Crystal	Symmetry	Method	Result	measured
copper zinc silicon sulfide (Cu₂ZnSiS₄)	Pmn2₁	DD-r2SCANH with spin-orbit coupling	calculated band-gap energy 2.87 eV	band gap 3.25 eV (orthorhombic, wurtzite-derived)
NaAuSb2I8	C2/m	r2SCAN meta-GGA	magnetization M 0.00 μ_B/atom	-
BiPS4	P-1	the Bethe-Salpeter equation (on r2SCAN's bands)	S_1 exciton binding energy (BSE) 0.272 eV; first bright exciton energy above S_1 144 meV	-
NaScTi₂N₄	R-3m	r2SCAN meta-GGA	low-frequency dielectric constant 52.0	-